1. IrAuZn$_{2}$ (Cmmm): DFT-r2SCAN bulk modulus B$_{0}$ 184 GPa
2. Cs$_{2}$GeS$_{4}$ (C2/m): r²SCAN+rVV10 bulk modulus B$_{0}$ 18 GPa
3. Y$_{3}$Ru$_{2}$Rh (P4/mmm): DFT-r2SCAN bulk modulus B$_{0}$ 119 GPa
4. YMg2Pd (Cmcm): DFT-r2SCAN bulk modulus B$_{0}$ 64 GPa
5. ZrSnO4 (I-4m2): DFT-r2SCAN bulk modulus B$_{0}$ 178 GPa
6. La$_{3}$Ru$_{4}$Ga$_{4}$ (I$\bar{4}$3m): DFT-r2SCAN bulk modulus B$_{0}$ 110 GPa
7. ScPd2Pt5 (I4/mmm): DFT-r2SCAN bulk modulus B$_{0}$ 218 GPa
8. MgPdZn$_{2}$Ga (Cmcm): DFT-r2SCAN bulk modulus B$_{0}$ 97 GPa
9. K2CuP3S9 (P21/c): r²SCAN+rVV10 bulk modulus B$_{0}$ 19 GPa
10. Ga$_{2}$SiS (I$\bar{4}$2d): DFT-r2SCAN bulk modulus B$_{0}$ 69 GPa
11. lanthanum hafnium oxynitride (LaHfO$_{2}$N) (I2$_{1}$2$_{1}$2$_{1}$): DFT-r2SCAN bulk modulus B$_{0}$ 185 GPa
12. NbNiB$_{3}$ (Cmcm): DFT-r2SCAN bulk modulus B$_{0}$ 282 GPa
13. Y4Ga5Ge2 (P2/m): DFT-r2SCAN bulk modulus B$_{0}$ 78 GPa
14. C$_{14}$H$_{26}$N$_{2}$O$_{8}$ (C2): r²SCAN+rVV10 bulk modulus B$_{0}$ 21 GPa
15. BaRuAsF (P4/nmm): DFT-r2SCAN bulk modulus B$_{0}$ 79 GPa
16. Tb$_{4}$Mg$_{3}$Co$_{2}$ (P2/m): DFT-r2SCAN bulk modulus B$_{0}$ 46 GPa
17. MnAl$_{2}$WO$_{8}$ (Cmmm): r²SCAN+U bulk modulus B$_{0}$ 226 GPa
18. YOs$_{4}$P$_{12}$ (Im$\bar{3}$): DFT-r2SCAN bulk modulus B$_{0}$ 188 GPa [experiment: bulk modulus 189 GPa (filled skutterudite)]
19. HfAuZn2 (Cmcm): DFT-r2SCAN bulk modulus B$_{0}$ 137 GPa
20. CrTi2S6 (C2/m): r²SCAN+rVV10 bulk modulus B$_{0}$ 40 GPa
21. AuInSb2 (P2/m): r²SCAN+rVV10 bulk modulus B$_{0}$ 46 GPa
22. Heusler ScNi$_{2}$Sn: DFT-r2SCAN bulk modulus B$_{0}$ 142 GPa
23. AgSiF6 (P-1): DFT-r2SCAN bulk modulus B$_{0}$ 34 GPa
24. Ba2LaFeO5 (P21/c): r²SCAN+U bulk modulus B$_{0}$ 71 GPa